DFT (r2SCAN) gives monoclinic Na3FeO3 in #14 a G-modulus of 33 GPa and a Young's modulus (Y) of 85 GPa.
r2SCAN+U gives TiVO3 in R3c a largest local moment of 1.96 μ_B, a μ_0M_s of 0.00 T and a magnetic energy difference ΔE = E_other − E_FM (lowest-energy other order) of -58 meV per magnetic atom.